First-principles data

(0001) surface of β-Si3N4 with 6.0 OH and 6.0 NH groups per square nanometre, reaction AcOH → OAc* + H* (by O-H scission, opening one of the surface's Si-N bonds; AcOH = acetic acid), in-plane cell area 1.50 nm² by r2SCAN+rVV10 (remark: the slab has a lower form) -> length of the new H-N bond in the product 1.01 Å, length of the new O-Si bond in the product 1.72 Å